crystal  symmetry  method  average QTAIM atomic volume of C [Å³]  average QTAIM atomic volume of H [Å³]  average QTAIM atomic volume of O [Å³]  average QTAIM atomic volume of N [Å³]
C13H17NO4  P-1  r2SCAN+rVV10  8.8  6.1  16.0  13.3